Computed values

BiKSSe (space group R3m) / rMS-RPBEl (remark: doubtful: it includes the strain energy of another functional's geometry) / formation energy: -0.7 eV per atom
CoIr<sub>2</sub>Ru<sub>3</sub> (space group P-3m1), (10-10) surface plane, slab thickness = 4.6 Å / PBEsol+DMFT / largest screened d-shell local moment in the paramagnetic phase: 0.908 Bohr magnetons / maximum equal-time d-shell moment: 1.692 Bohr magnetons / quasiparticle mass enhancement 1/Z: 1.606
Ti5GeSi2 (space group Fmmm) / r2SCAN+SOC / density of states N(E) averaged over approximately E<sub>F</sub> ± 0.4 eV: 0.971 states/eV per atom
NiSi<sub>2</sub>Y<sub>2</sub>, (001)-cut slab, about 9 Å thick, orientation given in the ordered crystal's axes, with lutetium in place of the outermost yttrium / MS0 / density of states N(E) averaged over approximately E<sub>F</sub> ± 0.2 eV: 0.377 states/eV per atom